ZrSn$_{2}$S$_{4}$Se$_{2}$ [Cm]
functional: PET-OMat-S+D3(BJ) (machine-learned potential)
cell volume per atom: 23.2 Å^3/atom

Zr$_{3}$Si$_{2}$ [P4/mbm], (100) facet, thickness t = 3.6 Å
functional: PBE
⟨d$_{NN}$⟩: 2.654 Å
geometric slab thickness excluding atomic radii: 2.080 Å
shortest interatomic distance: 2.449 Å

In$_{2}$Al$_{5}$ [C2/m], (100) facet, thickness t = 4.5 Å
functional: LDA
γ$_{surf}$: 0.98 J/m²

ScH$_{2}$Cl [P6/mmm], (11$\bar{2}$0) facet, thickness t = 7.1 Å
functional: PBE
γ$_{surf}$: 0.41 J/m²

CuO (copper monoxide) [P4$_{2}$/mmc], (101) facet, thickness t = 10.2 Å
functional: PBEsol
E$_{vac}$ − E$_{F}$: 5.55 eV
experiment: CuO (tenorite, C2/c): work function = 5.3 eV

Ti$_{2}$NbCN$_{2}$ [Immm], (001) facet, thickness t = 4.6 Å
functional: SevenNet-0 (machine-learned potential)
γ$_{surf}$: 2.50 J/m²

Pt$_{2}$GeSi [P2$_{1}$/m], (010) facet, thickness t = 3.6 Å
functional: PET-OMat-S (machine-learned potential)
γ$_{surf}$: 0.81 J/m²

rocksalt lead monotelluride, (001) facet, thickness t = 19.7 Å
functional: PBE+SOC
E$_{vac}$ − E$_{VBM}$: 4.58 eV
experiment: PbTe (Fm-3m): ionisation energy = 5 eV (sum of gap and electron affinity)